Calculated properties

| Compound | Symmetry | Method | Result |
|---|---|---|---|
| YSeH | P-6m2 | PBE0@PBE | calculated band gap Eg 2.90 eV |
| ClI3Na4 | Pm-3m | PBEsol | CBM effective mass 0.29 mₑ |